Simulation summary

Sc3Ni2Zn (space group P4/mmm) by DFT-r2SCAN → C<sub>11</sub> 166 GPa, C<sub>12</sub> 77.1 GPa, C<sub>13</sub> 69.9 GPa, C<sub>33</sub> 156 GPa, C<sub>44</sub> 51.7 GPa, C<sub>66</sub> 52.8 GPa
Mg<sub>3</sub>N<sub>6</sub>Ti<sub>2</sub>V (space group P-1, no. 2) by DFT-r2SCAN → C<sub>45</sub> 0.6 GPa, C<sub>46</sub> -1.4 GPa, C<sub>56</sub> 13.6 GPa
BiCaSr (space group P4/nmm, no. 129) by r²SCAN+rVV10 → C<sub>11</sub> 58.0 GPa, C<sub>12</sub> 19.4 GPa, C<sub>13</sub> 14.7 GPa, C<sub>33</sub> 75.5 GPa, C<sub>44</sub> 20.5 GPa, C<sub>66</sub> 32.4 GPa
AlAu<sub>2</sub>Cu<sub>4</sub> (space group Cmmm, no. 65) by DFT-r2SCAN → C<sub>44</sub> 47.7 GPa, C<sub>55</sub> 59.5 GPa, C<sub>66</sub> 56.2 GPa
Co<sub>2</sub>Pt<sub>5</sub>Rh<sub>5</sub> (space group C2/m, no. 12) by DFT-r2SCAN → C<sub>11</sub> 362 GPa, C<sub>12</sub> 200 GPa, C<sub>13</sub> 194 GPa, C<sub>22</sub> 344 GPa, C<sub>23</sub> 181 GPa, C<sub>33</sub> 349 GPa
BaPdS<sub>3</sub>Sc (space group Cmcm, no. 63) by DFT-r2SCAN → C<sub>55</sub> 27.7 GPa, C<sub>66</sub> 43.6 GPa
Hf<sub>3</sub>Ru<sub>4</sub>Sn (space group Pmmm, no. 47) by DFT-r2SCAN → C<sub>11</sub> 389 GPa, C<sub>12</sub> 125 GPa, C<sub>13</sub> 121 GPa, C<sub>22</sub> 349 GPa, C<sub>23</sub> 159 GPa, C<sub>33</sub> 352 GPa
Au<sub>2</sub>MgSc (space group Fm-3m, no. 225) by DFT-r2SCAN → C<sub>11</sub> 138 GPa, C<sub>12</sub> 90.5 GPa, C<sub>44</sub> 53.0 GPa
Ca<sub>3</sub>Ga<sub>3</sub>NiSi<sub>2</sub> (space group P-62m, no. 189) by DFT-r2SCAN → C<sub>11</sub> 119 GPa, C<sub>12</sub> 38.8 GPa, C<sub>13</sub> 42.9 GPa, C<sub>33</sub> 142 GPa, C<sub>44</sub> 65.9 GPa
NbNi6Zn5 (space group P2/m) by DFT-r2SCAN → C<sub>44</sub> 85.9 GPa, C<sub>55</sub> 28.9 GPa, C<sub>66</sub> 89.4 GPa, C<sub>15</sub> -22.5 GPa, C<sub>25</sub> 24.3 GPa, C<sub>35</sub> 0.9 GPa
BO<sub>6</sub>V<sub>3</sub> (space group Pnma, no. 62) by r²SCAN+U → C<sub>11</sub> 303 GPa, C<sub>12</sub> 136 GPa, C<sub>13</sub> 134 GPa, C<sub>22</sub> 340 GPa, C<sub>23</sub> 143 GPa, C<sub>33</sub> 323 GPa
B<sub>4</sub>Mn (space group Immm, no. 71) by DFT-r2SCAN → C<sub>44</sub> 195 GPa, C<sub>55</sub> 250 GPa, C<sub>66</sub> 257 GPa